First-principles data

Calculations on an O atom (bonded to 1 In, 1 Ga and 2 Zn; to 3 Zn without the defect; 2.38 Å from the defect) at interstitial H (charge -1; as H on metal; nearest metals Zn at 1.6 Å, Zn at 1.9 Å, Zn at 2.8 Å, Zn at 3.0 Å and In at 3.1 Å) in amorphous In-Ga-Zn oxide (In:Ga:Zn = 2:1:3) with HSE06 on r2SCAN geometries (remark: such values missed their lab check; a learned potential made the glass; the structure isn't a minimum in HSE06; usually not the lowest form at this charge) yield a nuclear quadrupole coupling constant C_Q of ¹⁷O of -3.12 MHz. With transition-state theory on PBEsol, we obtain for a single Ir adatom on Ru(10-10) (remark: the same calculation in r2SCAN+rVV10 missed its lab check on barriers) a rate constant k_hop(25 °C) per path, second easiest direction of 6.3e-12 s⁻¹, a rate constant k_hop(100 °C) per path, second easiest direction of 3.2e-07 s⁻¹, a rate constant k_hop(250 °C) per path, second easiest direction of 0.072 s⁻¹ and a rate constant k_hop(400 °C) per path, second easiest direction of 68 s⁻¹.